Computed values

At the DFT-LDA level, tetragonal Al2CoCu [P4/mmm] shows a ΔE_f of -0.46 eV/atom.

According to PET-OMAD-S+D3(BJ) (machine-learned potential), CuGaSTe [R3m] has a ΔE_f of -0.33 eV/atom.

At the DFT-LDA level, trigonal C2GeSi2Sn [P3m1] shows a DOS within ~0.2 eV of E_F of 0.139 states/eV per atom, a Voigt–Reuss–Hill shear modulus of 61.76 GPa, an aggregate Young's modulus Y (VRH) of 159.1 GPa, an elastic tensor component C11 of 203.1 GPa, an elastic tensor component C12 of 67.94 GPa and an elastic tensor component C13 of 77.34 GPa.

According to DFT (PBEsol), the neutral V_Zr defect in trigonal N2NbZr [P3m1] (36-atom cell, μ_i = μ_i(pure element)) has an E_form of 2.24 eV.

At the DFT (PBEsol) level, the neutral V_Ir defect in rhombohedral IrMo [R-3m] (supercell of 32 atoms) shows a mean outward relaxation of the nearest neighbours around the defect of -0.009 Å and a displacement d_max of the most displaced host atom of 0.033 Å.

According to DFT (PBEsol), monoclinic GaInPSb [Cm] has a ΔE_f of -0.13 eV/atom.

At the MACE-MPA-0 (machine-learned potential) level, K2Na2OI2 [I4/mmm] shows an atomic volume of 32.1 A^3/atom.

At the DFT (PBE) level, the (010) surface of YTaO4 [P21/c] (9.9 Å film) shows an electron affinity of 3.51 eV.

According to RPBE, the neutral C_i defect in trigonal C5Si4Sn [P3m1] (supercell of 30 atoms) has a total spin moment per cell of 2 Bohr magnetons and a highest spin moment of any atom of 0.242 Bohr magnetons.

According to PET-OMat-S (machine-learned potential), Al3In3Ga2P6As2 [P1] has an aggregate compressional wave velocity V_P of 5.434 km s⁻¹, a transverse sound velocity v_t of the polycrystalline aggregate of 3.079 km s⁻¹ and a Debye temperature (elastic) of 355.9 K.

According to SevenNet-l3i5+D3(BJ) (machine-learned potential), the Si_As defect (site 1 of 8) in monoclinic As4Ga3In [Cm] (substituted fraction x = 1/24) has a substitution energy of 1.15 eV.

At the DFT-LDA level, monoclinic Cd2S5Se4TeZn8 [Pm] shows an average distance d_avg from S to the 4 nearest atoms of 2.386 Å and an average distance d_avg from Te to the 4 nearest atoms of 2.590 Å.